Calculated properties

With AM05, we obtain for a film, in (100) orientation, of ordered In0.25Ga0.75 (~8 Å thick ({110} of the parent tetragonal lattice), outermost Ga replaced by Sn) a density of states N(E) averaged over approximately EF ± 0.2 eV of 0.467 states/eV per atom.

With LDA, we obtain for a 2D sheet of orthorhombic GeSeTe3Zr (Cmc2_1) (2 ML) an IP of 4.99 eV.

With HISS, we obtain for the (100) surface plane of tetragonal La-Rh-Ni-Ga compound LaRhNiGa2 (P4/nmm) (t_film = 4.3 Å) a calculated Eg of 0.00 eV.

With PET-OMat-S (machine-learned potential), we obtain for Fe substituting for Cu (site 2 of 2) in Y2Cu2Te (P-6m2) (1 in 12) a substitution energy E_sub of 0.67 eV.

With HSE06, we obtain for monoclinic calcium lanthanum tantalum oxide (Ca2LaTaO6) (C2/m) a minimum nearest-neighbour distance of 1.988 Å.

Calculations on the Zn_Nb defect in 1T-niobium(IV) sulfide (substitution level 1/9) with r2SCAN+rVV10 yield a density of states N(E) averaged over approximately EF ± 0.4 eV of 0.425 states/eV per atom.

Calculations on the Ge_i^0 defect in monoclinic ordered Cd2Sn0.5Ge0.5O4 (C2/m) (28-atom supercell, referenced to the pure elements) with r2SCAN+rVV10 yield an energy of formation of 1.88 eV.

Calculations on Hf4C3 (R-3m) with r2SCAN+SOC yield a density of states N(E) averaged over approximately EF ± 0.2 eV of 0.388 states/eV per atom.

With PBEsol, we obtain for monoclinic BiSb3Sc6Te2 (C2) a calculated Eg of 0.00 eV.

With HSEsol, we obtain for the (110) surface plane of monoclinic Cr-Pd-Au compound CrPd3Au (C2/c) (t_film = 8.6 Å) (remark: not the ground state) a calculated Eg of 0.00 eV.

Calculations on the (100) surface plane of orthorhombic ruthenium tungsten oxide (RuWO5) (Pmma) (t_film = 7.7 Å) with r2SCAN yield a surface energy of 0.93 J/m^2.

With r2SCAN, we obtain for Sc substituting for Hf in HfSi2 (C2/c) (1 in 10) a substitution energy E_sub of -0.17 eV.

With M05-2X, we obtain for rhombohedral F3O3Rb3W (R3) a calculated largest gap near EF of 9.435 eV and a calculated HOMO-LUMO gap of 9.435 eV.

With revTPSS, we obtain for trigonal CSi5 (P-3m1) a density of states N(E) averaged over approximately EF ± 0.4 eV of 0.121 states/eV per atom.

Calculations on TaV2Ga (P4/mmm) with HSE06 yield a density of states N(E) averaged over approximately EF ± 0.4 eV of 0.569 states/eV per atom, a Voigt–Reuss–Hill shear modulus of 81.07 GPa, a Hill-averaged Young's modulus of 212.8 GPa, an elastic stiffness c11 of 286.6 GPa, an elastic stiffness c12 of 173.8 GPa and an elastic stiffness c13 of 120.3 GPa.

With r2SCAN, we obtain for AlCNb2 MAX phase a density of states N(E) averaged over approximately EF ± 0.4 eV of 0.352 states/eV per atom.

Calculations on the (100) surface of Sc2Te3 (Fddd) (4.1 Å film) with PBEsol yield a CBM depth below vacuum of 4.28 eV.

With PBEsol+DMFT, we obtain for the Ta_Ir defect in cubic Nb-Ir compound NbIr3 (Pm-3m) (substitution level 1/24) a max. long-lived d moment (PM state) of 0.059 μB and a largest instantaneous d-shell moment m_inst of 1.694 μB.

With PBEsol, we obtain for cubic BaFeO3 (remark: doubtful) a spin polarisation near the Fermi level of -16.98 %.

With LDA, we obtain for the V_Cu^0 defect (10-fold site) in orthorhombic calcium copper oxide (CaCuO2) (Cmmm) (32 atoms/cell) a density of states N(E) averaged over approximately EF ± 0.4 eV of 0.306 states/eV per atom.

With HSE06, we obtain for the (010) surface plane of monoclinic La2Se3 (dilanthanum triselenide) (P2_1/m) (t_film = 10.6 Å) an IP of 6.08 eV.

Calculations on the (110) surface plane of tetragonal Ta-Ni compound Ta8Ni (I4/mmm) (t_film = 13.5 Å) with HSE06 (remark: doubtful: it includes the strain energy of another functional's geometry) yield a surface energy of 2.86 J/m^2.

With BEEF-vdW, we obtain for monoclinic ordered La3AsSb0.5P0.5Bi (C2/m) (remark: doubtful: it includes the strain energy of another functional's geometry) a formation enthalpy of -1.31 eV/atom.

Calculations on B substituting for Al (site 1 of 3) in In3Ga2Al3As8 (Cm) (1 in 9) with HSE06 yield a calculated largest gap near EF of 1.222 eV and a calculated HOMO-LUMO gap of 1.222 eV.

With r2SCAN+rVV10, we obtain for the Se_Fe defect in rhombohedral lithium lanthanum iron oxide (LiLa2FeO6) (R-3) (substitution level 1/4) (remark: not the ground state) a total spin moment per cell of 8 μB and a maximum spin magnetic moment on a single atom of 2.209 μB.

Calculations on the (010) surface plane of orthorhombic zirconium rhodium arsenide (ZrRhAs) (Pnma) (t_film = 7.8 Å) with PBEsol yield a work function Φ of 4.28 eV.

Calculations on tetragonal Zr-In-Sn compound Zr2InSn (P4/mmm) with r2SCAN+rVV10 yield a density of states N(E) averaged over approximately EF ± 0.4 eV of 0.496 states/eV per atom.

With N12, we obtain for monoclinic AuPO4 (gold(III) phosphate) (C2/c) (remark: doubtful: it relaxed to a cell whose proportions differ from the given one's by over 8%) a K0 of 28 GPa.

With PET-OMat-S (machine-learned potential), we obtain for the (100) surface plane of tetragonal titanium chromium nitride (TiCrN) (P4/nmm) (t_film = 7.3 Å) a surface energy of 2.81 J/m^2.

Calculations on the (11-20) surface plane of rhombohedral calcium copper silicide (CaCu2Si) (R-3m) (t_film = 4.1 Å) with HSE06 (remark: doubtful) yield a calculated Eg of 0.37 eV.

Calculations on the N_i^0 defect in trigonal C2Sn2Ta3Ti (P3m1) (32-atom supercell, referenced to the pure elements) with LDA (remark: doubtful: it includes the strain energy of another functional's geometry) yield an energy of formation of 0.56 eV.

Calculations on the Sb_Se defect (next to 4 Zn) in tetragonal ordered Cd0.25Zn0.75Se (P-4m2) (substitution level 1/16) with vdW-DF2 (remark: doubtful: it includes the strain energy of another functional's geometry) yield a substitution energy E_sub of 2.06 eV.